LaYAl2O6 (P4/mmm) / GGA-PBEsol / ΔH_mix relative to LaAlO3 (Pm-3m) and YAlO3 (Pm-3m): 3.898 meV atom⁻¹